1. CaSnPbCl6 (space group P312): PBEsol (remark: doubtful) hole effective mass (harmonic mean over directions) 0.851 m_e